According to DFT (r2SCAN), a freestanding 2.34 nm thick membrane with (110) surface orientation, made of cubic Ta (tantalum metal) [Im$\bar{3}$m] (10 atomic layers thick, [001] transport direction, T = 300 K) (remark: not checked against measurements) has a ballistic conductance per unit width G/W of 49.8 G₀/nm, a Sharvin conductance per unit area of 1.65 ×10¹⁵ S/m², a ballistic conductance per unit area relative to bulk of 0.936 and a relative conductivity σ/σ$_{bulk}$ (constant-τ approximation, same τ for both) of 0.846.
According to RPBE on rescaled r2SCAN geometries, a freestanding 1.89 nm thick membrane with (111) surface orientation, made of cubic Al$_{3}$Sc (scandium trialuminide) [Pm$\bar{3}$m] (8 atomic layers thick, [1$\bar{2}$1] transport direction, T = 300 K) (remark: not checked against measurements) has a ballistic conductance per unit width at E − E$_{F}$ = -0.2 eV of 11.3 G₀/nm, a ballistic conductance per unit width at E − E$_{F}$ = -0.1 eV of 10.8 G₀/nm, a ballistic conductance per unit width at E − E$_{F}$ = +0.1 eV of 8.40 G₀/nm and a ballistic conductance per unit width at E − E$_{F}$ = +0.2 eV of 8.83 G₀/nm.
At the DFT (r2SCAN) level, a freestanding 1.78 nm thick membrane with (110) surface orientation, made of cubic Mo (molybdenum) [Im$\bar{3}$m] (8 atomic layers thick, [1$\bar{1}$$\bar{1}$] transport direction, T = 300 K) (remark: not checked against measurements) shows a ballistic conductance per unit width at E − E$_{F}$ = -0.2 eV of 29.1 G₀/nm, a ballistic conductance per unit width at E − E$_{F}$ = -0.1 eV of 29.3 G₀/nm, a ballistic conductance per unit width at E − E$_{F}$ = +0.1 eV of 30.8 G₀/nm and a ballistic conductance per unit width at E − E$_{F}$ = +0.2 eV of 32.6 G₀/nm.
At the PBEsol on rescaled r2SCAN geometries level, a freestanding 0.51 nm thick membrane with (111) surface orientation, made of cubic CoSi (cobalt monosilicide) [P2$_{1}$3] (asymmetric slab of 8 atomic layers, Co-terminated top surface cut 0.71 Å above the next Si layer, T = 300 K, transport along [10$\bar{1}$]) (remark: not checked against measurements; a lower magnetic state may have been missed; functionals differ widely on its moments) shows a ballistic conductance per unit width at E − E$_{F}$ = -0.2 eV of 1.80 G₀/nm, a ballistic conductance per unit width at E − E$_{F}$ = -0.1 eV of 2.23 G₀/nm, a ballistic conductance per unit width at E − E$_{F}$ = +0.1 eV of 2.40 G₀/nm and a ballistic conductance per unit width at E − E$_{F}$ = +0.2 eV of 2.17 G₀/nm.
According to DFT (r2SCAN), a free-standing 1.06 nm thick (110) film of IrAl [Pm-3m] (5 atomic layers, with 7.9 O atoms/nm² adsorbed in an ordered layer on the top face, 300 K, current along [001]) (remark: not checked against measurements) has a ballistic conductance per unit width at E − E$_{F}$ = -0.2 eV of 9.94 G₀/nm, a ballistic conductance per unit width at E − E$_{F}$ = -0.1 eV of 10.1 G₀/nm, a ballistic conductance per unit width at E − E$_{F}$ = +0.1 eV of 9.86 G₀/nm and a ballistic conductance per unit width at E − E$_{F}$ = +0.2 eV of 9.63 G₀/nm.
At the DFT (PBEsol) level, a freestanding 0.8 nm thick membrane with (110) surface orientation, made of cubic CoAl (cobalt aluminide) [Pm$\bar{3}$m] (slab of 4 atomic layers, ordered Cl adlayer (8.9 atoms/nm²) on the top surface, 300 K, transport along [1$\bar{1}$0]) (remark: not checked against measurements; the adsorbed atoms are so close that they probably repel and overlap) shows a ballistic conductance per unit width at E − E$_{F}$ = -0.2 eV of 5.11 G₀/nm, a ballistic conductance per unit width at E − E$_{F}$ = -0.1 eV of 4.19 G₀/nm, a ballistic conductance per unit width at E − E$_{F}$ = +0.1 eV of 3.28 G₀/nm and a ballistic conductance per unit width at E − E$_{F}$ = +0.2 eV of 2.99 G₀/nm.
According to RPBE on rescaled r2SCAN geometries, a freestanding 0.51 nm thick membrane with (10$\bar{1}$0) surface orientation, made of hexagonal WC (tungsten carbide) [P$\bar{6}$m2] ([1$\bar{2}$10] transport at 300 K, 4 atomic planes, top and bottom surfaces differ, upper one terminated by C) (remark: not checked against measurements; functionals differ widely on its moments) has a ballistic conductance per unit width G/W of 9.59 G₀/nm, a Sharvin conductance per unit area of 1.46 ×10¹⁵ S/m², a ballistic conductance per unit area relative to bulk of 5.32, a relative conductivity σ/σ$_{bulk}$ (constant-τ approximation, same τ for both) of 4.92 and a relative contribution of the majority spin channel to the total ballistic conductance of 47 %.
According to RPBE on rescaled r2SCAN geometries, a freestanding 0.95 nm thick membrane with (100) surface orientation, made of cubic Rh (metallic rhodium) [Fm$\bar{3}$m] (5 atomic layers thick, [011] transport direction, T = 300 K) (remark: not checked against measurements) has a ballistic conductance per unit width G/W of 21.5 G₀/nm, a Sharvin conductance per unit area of 1.73 ×10¹⁵ S/m², a ballistic conductance per unit area relative to bulk of 0.766 and a relative conductivity σ/σ$_{bulk}$ (constant-τ approximation, same τ for both) of 0.578.
At the PBEsol on rescaled r2SCAN geometries level, a freestanding 1.17 nm thick membrane with (001) surface orientation, made of tetragonal WSi$_{2}$ (tungsten disilicide) [I4/mmm] (9 atomic layers thick, terminated on each side by Si 1.29 Å above the next W plane before relaxation, current in the [010] direction at 300 K) (remark: not checked against measurements) shows a ballistic conductance per unit width G/W of 6.15 G₀/nm, a Sharvin conductance per unit area of 0.408 ×10¹⁵ S/m², a ballistic conductance per unit area relative to bulk of 3.00 and a relative conductivity σ/σ$_{bulk}$ (constant-τ approximation, same τ for both) of 1.80.
At the DFT (r2SCAN) level, a freestanding 1.09 nm thick membrane with (110) surface orientation, made of cubic Ir (iridium) [Fm$\bar{3}$m] (slab of 8 atomic layers, ordered F adlayer (9.5 atoms/nm²) on the top surface, 300 K, transport along [001]) (remark: not checked against measurements; magnetic here, unlike the bulk, perhaps spuriously; functionals differ widely on its moments) shows a ballistic conductance per unit width G/W of 11.5 G₀/nm, a Sharvin conductance per unit area of 0.820 ×10¹⁵ S/m², a ballistic conductance per unit area relative to bulk of 0.406, a relative conductivity σ/σ$_{bulk}$ (constant-τ approximation, same τ for both) of 0.182 and a relative contribution of the majority spin channel to the total ballistic conductance of 51 %.
According to DFT (r2SCAN), a freestanding 0.84 nm thick membrane with (001) surface orientation, made of orthorhombic NiSi (nickel monosilicide) [Pnma] (atomic layers: 12, termination: Si on Ni (both surfaces), as-cut outer layer spacing: 0.59 Å, adsorbate: Cl (ordered, top surface), coverage: 5.9 atoms/nm², temperature: 300 K, current direction: [100]) (remark: not checked against measurements) has a ballistic conductance per unit width at E − E$_{F}$ = -0.2 eV of 4.51 G₀/nm, a ballistic conductance per unit width at E − E$_{F}$ = -0.1 eV of 4.81 G₀/nm, a ballistic conductance per unit width at E − E$_{F}$ = +0.1 eV of 3.87 G₀/nm and a ballistic conductance per unit width at E − E$_{F}$ = +0.2 eV of 4.08 G₀/nm.
At the DFT (r2SCAN) level, a freestanding 0.61 nm thick membrane with (110) surface orientation, made of cubic NiAl (nickel monoaluminide) [Pm$\bar{3}$m] (slab of 3 atomic layers, ordered H adlayer (8.6 atoms/nm²) on the top surface, 300 K, transport along [1$\bar{1}$0]) (remark: not checked against measurements) shows a ballistic conductance per unit width at E − E$_{F}$ = -0.2 eV of 5.21 G₀/nm, a ballistic conductance per unit width at E − E$_{F}$ = -0.1 eV of 5.55 G₀/nm, a ballistic conductance per unit width at E − E$_{F}$ = +0.1 eV of 6.27 G₀/nm and a ballistic conductance per unit width at E − E$_{F}$ = +0.2 eV of 6.19 G₀/nm.
At the DFT (r2SCAN) level, a freestanding 1.9 nm thick membrane with (110) surface orientation, made of cubic RuAl (ruthenium aluminide) [Pm$\bar{3}$m] (slab of 9 atomic layers, ordered H adlayer (7.9 atoms/nm²) on the top surface, 300 K, transport along [1$\bar{1}$0]) (remark: not checked against measurements; a slightly lower magnetic state may exist) shows a ballistic conductance per unit width at E − E$_{F}$ = -0.2 eV of 23.6 G₀/nm, a ballistic conductance per unit width at E − E$_{F}$ = -0.1 eV of 22.5 G₀/nm, a ballistic conductance per unit width at E − E$_{F}$ = +0.1 eV of 18.9 G₀/nm and a ballistic conductance per unit width at E − E$_{F}$ = +0.2 eV of 16.4 G₀/nm.
According to RPBE on rescaled r2SCAN geometries, a freestanding 1.07 nm thick membrane with (001) surface orientation, made of orthorhombic TiSi$_{2}$ (titanium disilicide) [Fddd] (5-atomic-layer slab, current in the [100] direction at 300 K, axes chosen so that a < b < c) (remark: not checked against measurements; functionals differ widely on its moments) has a ballistic conductance per unit width at E − E$_{F}$ = -0.2 eV of 5.98 G₀/nm, a ballistic conductance per unit width at E − E$_{F}$ = -0.1 eV of 5.85 G₀/nm, a ballistic conductance per unit width at E − E$_{F}$ = +0.1 eV of 8.29 G₀/nm and a ballistic conductance per unit width at E − E$_{F}$ = +0.2 eV of 9.58 G₀/nm.
At the DFT (r2SCAN) level, a freestanding 1.15 nm thick membrane with (111) surface orientation, made of cubic Nb (niobium metal) [Im$\bar{3}$m] (12 atomic layers thick, [10$\bar{1}$] transport direction, T = 300 K) (remark: not checked against measurements; magnetic here, unlike the bulk, perhaps spuriously; functionals differ widely on its moments) shows a ballistic conductance per unit width at E − E$_{F}$ = -0.2 eV of 10.6 G₀/nm, a ballistic conductance per unit width at E − E$_{F}$ = -0.1 eV of 5.81 G₀/nm, a ballistic conductance per unit width at E − E$_{F}$ = +0.1 eV of 6.26 G₀/nm and a ballistic conductance per unit width at E − E$_{F}$ = +0.2 eV of 6.95 G₀/nm.
At the RPBE on rescaled r2SCAN geometries level, a freestanding 0.71 nm thick membrane with (100) surface orientation, made of cubic CoSi$_{2}$ (cobalt disilicide) [Fm$\bar{3}$m] (5 atomic planes, Si termination on each side, ordered H adsorption on the top surface at 7.1 atoms nm⁻², [011] transport at 300 K) (remark: not checked against measurements) shows a ballistic conductance per unit width G/W of 6.96 G₀/nm, a Sharvin conductance per unit area of 0.751 ×10¹⁵ S/m², a ballistic conductance per unit area relative to bulk of 0.959, a relative conductivity σ/σ$_{bulk}$ (constant-τ approximation, same τ for both) of 0.884 and a ballistic conductance normalised by that of the bare film for the same transport direction of 1.13.